Computed values

[DFT-LDA] TiGe3C4 in #156: enthalpy of formation = 0.30 eV/atom
[rVV10] ZrPbO3 in #99, +2.4% (100) biaxial strain: energy relative to the unstrained structure = 10.92 meV/atom, mean in-plane normal stress in the tension-positive convention = 4.628 GPa
[DFT (PBEsol)] high-pressure rhombohedral KO3Cl: elastic tensor component C33 = 13.66 GPa, elastic tensor component C44 = 12.08 GPa, Hill-averaged Poisson ratio = 0.234, aggregate compressional wave velocity V_P = 3.426 km s⁻¹, isotropic aggregate V_S = 2.020 km s⁻¹, Debye characteristic temperature from elastic data = 261.7 K
[DFT (PBE)] PtAu3Bi2Sn2 in P3m1, at 0.5 GPa: a-axis length = 4.453 Å, c = 11.37 Å, volumetric mass density = 12.26 g/cm3, mean distance to the closest neighbouring atom = 2.838 Å, min. Bi–1NN distance = 2.885 Å, first-shell Bi bond distance (max.) = 3.011 Å
[DFT (PBE)] TaHfVC3 in #156, +0.5% (0001) biaxial strain: density of states N(E) averaged over approximately E_F ± 0.4 eV = 0.337 states/eV per atom, energy relative to the unstrained structure = 0.924 meV/atom, mean in-plane normal stress in the tension-positive convention = 2.857 GPa
[SevenNet-0 (machine-learned potential)] CaYSbS in P4/mmm: lowest zone-centre optic mode frequency (negative when imaginary) = -72.38 cm^-1
[DFT (PBE)] Al2Zn in #164, -1% (0001) biaxial strain (remark: doubtful: the k-mesh, or the interpolation on it, may be too coarse): average volume per atom = 15.8 Å³/atom
[r2SCAN meta-GGA] Ti2ZrBa3O9 in #25, +3.38% shear, axes [100] and [010] (remark: doubtful: the cell may not be fully relaxed): direction-averaged hole mass m_h (harmonic mean) = 1.344 m0, energy relative to the unstrained structure = 5.416 meV/atom, shear stress = 3.765 GPa